Computed values

| compound | symmetry | system | theory | remark | result |
|---|---|---|---|---|---|
| Rh4Fe | I4/mmm, tetragonal | (001) face, slab thickness = 9.2 Å | PBEsol+DMFT | not the ground state | largest persistent d-electron local moment in the paramagnet 2.307 μB; largest equal-time local magnetic moment of any d shell 2.675 μB |
| LuPo | Fm-3m, cubic | (110) face, slab thickness = 6.5 Å | DFT (PBEsol) | - | surface energy 0.63 J/m^2 |
| Cr4Mo | I4/m, tetragonal | - | MACE-MPA-0 (machine-learned potential) | without LO-TO splitting | highest-frequency Γ mode without LO–TO splitting 311 cm⁻¹ |
| Zn4HgSTe4 | R3m, rhombohedral | (11-20) face, slab thickness = 6.4 Å | HISS+SOC | - | electron affinity χ 3.39 eV |